We ran LAK on Na₂BiSbO₄ (P1, #1) and found that its electron effective mass is 0.46 m₀.